First-principles data

According to r²SCAN with HSE06 band edges, substitutional Li on the Na site in Na2PtH6 (sodium platinum hydride) (Fm-3m, No. 225) (in equilibrium with the phases into which the crystal would decompose) (remark: further charges may be stable) has a formation energy (E_F = E_g/2) of 0.42 eV. According to r²SCAN+rVV10, the (001) surface of MgCd3Te4 (Amm2) (ending in half a plane of MgCd over 2 Te, from the bulk band edges) has an EA of 4.41 eV.